Calculations on mercury substituting for hafnium (HgHf) in monoclinic hafnium(IV) oxide (space group P2$_{1}$/c, #14) (spin magnetic moments of 1 and 0 μB in charge states -3 and -4, respectively, metastable in charge state -4) with r2SCAN (remark: one charge is never the lowest (negative U); one vibration describes it poorly; such barriers missed their lab check, and real ones can be far lower) yield a classical capture barrier from the configuration-coordinate curves (electron capture at charge -3) of 0.61 eV.